Calculated properties

Within r2SCAN with HSE06 band edges, a Se-on-Ga antisite defect (SeGa) in Ga5P3Se3 (space group Pmm2) (Wyck. 2h, x/a = 0.5, y/b = 0.16, z/c = 0.5) (remark: further charges may be stable) is found to have a zero-phonon line for electron capture in charge state 0 of 1.25 eV, a relaxation energy for electron capture in charge state 0 of 0.46 eV, a mean phonon energy Eph for capture of an electron by the 0 charge state of 23 meV, a lower bound to the Huang-Rhys S factor for electron capture at a centre in charge state 0 of 19.8, a classical electron capture barrier for charge state 0 of 0.33 eV and a photoluminescence peak energy for radiative recombination of a conduction-band electron with the defect in charge state 0 of 0.78 eV. A substitutional O impurity at the P site (OP) in RuP3 (space group P-1) (Wyckoff site 2i, x = 0.18, y = 0.05, z = 0.94) was studied in r2SCAN with HSE06 band edges (remark: further charges may be stable), where its zero-phonon transition energy for hole capture by the q = 0 defect equals 1.28 eV, its reorganization energy for hole capture by the q = 0 defect equals 0.19 eV, its mean phonon energy Eph for capture of a hole by the 0 charge state equals 37 meV, its lower limit of the Huang-Rhys parameter for hole capture at q = 0 equals 5.0, its classical hole capture barrier (q = 0) equals 1.62 eV and its vertical emission energy for radiative hole capture by the 0 state equals 1.10 eV. A P vacancy (VP) in IrP2 (space group P2_1/c) (4e site (0.34, 0.62, 0.13)) was studied in r2SCAN with HSE06 band edges (remark: further charges may be stable), where its zero-phonon transition energy for hole capture by the q = 0 defect equals 0.66 eV, its reorganization energy for hole capture by the q = 0 defect equals 0.09 eV, its vertical emission energy for radiative hole capture by the 0 state equals 0.57 eV and its luminescence band width at 300 K for capture of a hole by the defect with charge 0 equals 0.16 eV. Within r2SCAN with HSE06 band edges, a substitutional O impurity at the F site (OF) in GaF3 (space group R-3c) is found to have a zero-phonon transition energy for hole capture by the q = -1 defect of 4.74 eV, a reorganization energy for hole capture by the q = -1 defect of 1.70 eV, a mean phonon energy Eph for capture of a hole by the -1 charge state of 55 meV, a lower limit of the Huang-Rhys parameter for hole capture at q = -1 of 30.9, a classical hole capture barrier (q = -1) of 1.37 eV and a vertical emission energy for radiative hole capture by the -1 state of 3.05 eV.